InGa2Al2P5 (Cm) was studied in evGW@r2SCAN, where its theoretical smallest direct gap equals 2.419 eV.
Zn2Ge2PAs3 (C2) was studied in r2SCAN meta-GGA, where its density equals 5.056 g/cm³, its mean distance to the nearest neighbour equals 2.386 Å, its lattice constant a equals 12.39 Å, its lattice constant b equals 5.625 Å, its lattice constant c equals 5.605 Å and its β of the conventional cell equals 116.6 °.